Calculated properties

ZnAl3GeN5 in P1 was studied in r²SCAN, where its atomic volume equals 10.8 Å³ per atom.

Ho2CrO6 in C2/c, no. 15 was studied in r²SCAN, where its shear modulus of elasticity equals 36 GPa and its modulus of elasticity equals 99 GPa.

VF2 in I4/m, no. 87 was studied in r²SCAN+U, where its shear modulus of elasticity equals 12 GPa and its modulus of elasticity equals 33 GPa.

The neutral V_O defect in Nb4O5 in P4_2/nmc, no. 137 was studied in r²SCAN, where its vacancy-induced change in total magnetic moment equals 0.00 μB.

ordered Ba0.5Sr0.5O2 in C2/m, no. 12 was studied in r²SCAN, where its atomic volume equals 15.7 Å³ per atom.

Within r²SCAN+U+rVV10, a (100)-oriented surface of Fe2O(NO3)4 in C2, no. 5 is found to have a surface formation energy of 0.28 J m-2.

Within r²SCAN, La16Ti15ReGe16 in I-42m is found to have an atomic volume of 23.6 Å³ per atom.

Within r²SCAN, the (100) surface of Ba2Sr6Hf2Sn2O14SeS in C2 is found to have a surface formation energy of 1.16 J m-2.

The (131) surface of Ca2MgTe3 in C2/m was studied in r²SCAN+rVV10, where its surface formation energy equals 0.42 J m-2.

MoN2 in P-6m2, no. 187 was studied in r²SCAN, where its mass density equals 7.26 g/cc, its ΔE vs. competing phases equals 41 meV atom⁻¹ and its cohesive energy equals 5.47 eV per atom.

Within r²SCAN+rVV10, ordered In0.875Al0.125As in C2, no. 5 is found to have a mass density of 5.43 g/cc, a ΔE vs. competing phases of 2 meV atom⁻¹ and a cohesive energy of 3.31 eV per atom.

Within r²SCAN, a (0001)-oriented surface of Sc3WRe5 in R-3m, no. 166 is found to have a WF of 2.90 eV.

ordered Mn2Sn0.5Ge0.5 in P4/nmm, no. 129 was studied in r²SCAN, where its bulk elastic modulus equals 78 GPa.

SrCa2(OH)F5 in P3m1 was studied in r²SCAN, where its atomic volume equals 13.3 Å³ per atom.

A (101)-oriented surface of AgAlSnSe4 in I-4, no. 82 was studied in r²SCAN, where its surface formation energy equals 0.43 J m-2.

RbLa4Sb2AsTe2 in R3m, no. 160 was studied in r²SCAN+rVV10, where its shear modulus of elasticity equals 24 GPa and its modulus of elasticity equals 62 GPa.

Within HSE, TaFeRuAl in P4/nmm, no. 129 is found to have a computed E_g (direct) of 1.02 eV and a computed band gap including spin-orbit coupling of 0.98 eV.

Within r²SCAN, a (010)-oriented surface of BaAu2SnSe4 in Pban, no. 50 is found to have a VBM depth below vacuum of 5.70 eV.

Within r²SCAN, Ni5Zn3Ga2 in C2/m, no. 12 is found to have a mass density of 8.93 g/cc, a ΔE vs. competing phases of 5 meV atom⁻¹ and a DOS at the Fermi level of 0.55 per eV per atom.

NaY2Al7C7 in P-3m1 was studied in r²SCAN, where its mass density equals 3.61 g/cc, its ΔE vs. competing phases equals 32 meV atom⁻¹ and its cohesive energy equals 5.51 eV per atom.

Within GGA-PBEsol, a (10-11)-oriented surface of Ac3Mg3Ni2Zn in P-62m, no. 189 (without spin polarization) is found to have a surface formation energy of 0.92 J m-2.

Within r²SCAN+rVV10, KLa7Pt2Rh2Te6 in P-3m1, no. 164 is found to have a total magnetic moment per atom of 0.00 μB/atom.

Within HSE, MgBeC in P4/nmm, no. 129 is found to have a computed band gap of 2.18 eV.

Within r²SCAN, Th8C7O in Fm-3m, no. 225 is found to have a computed band gap of 0.00 eV.

A (100)-oriented surface of Y2VO4(PO4) in I-4m2, no. 119 was studied in r²SCAN, where its surface formation energy equals 0.67 J m-2.

Gd2ThSiO4N2 in Cmc2_1, no. 36 was studied in r²SCAN+U ΔSCF, scaled to measurement, where its estimated position of the lowest-energy 4f–5d absorption of trivalent cerium equals 2.43 eV.

Within r²SCAN, MgNiCu in Imma, no. 74 is found to have a mass density of 6.06 g/cc, a ΔE vs. competing phases of 14 meV atom⁻¹, a cohesive energy of 3.55 eV per atom and a DOS at the Fermi level of 0.53 per eV per atom.

Within r²SCAN, Mo7TeO24 in P1 is found to have a computed band gap of 2.11 eV.

Within r²SCAN+U+rVV10, a (001)-oriented surface of NiV2O6 in C2/m, no. 12 is found to have a VBM depth below vacuum of 7.06 eV.

In12Ga11Ge2P23 in Pm, no. 6 was studied in r²SCANh, where its heat of formation equals -0.39 eV per atom.

CsGaTeS in Cc, no. 9 was studied in r²SCAN, where its atomic volume equals 37.4 Å³ per atom.

The (01-12) surface of LuTa3Re3Os in R-3m was studied in r²SCAN, where its WF equals 3.41 eV.